Formula	Symmetry	System	Functional	Result
K3SbS4	Cmc21	+2% biaxial strain in the (001) plane, other dimensions held	LDA	harmonic average of the effective mass of holes over crystal directions 1.817 m0
B3 zinc oxide	-	(111) biaxial strain, ε = -0.5%	PET-OMat-S (machine-learned potential)	E_strained − E_unstrained 0.421 meV atom⁻¹; average in-plane normal stress (+ tensile, − compressive) -1.122 GPa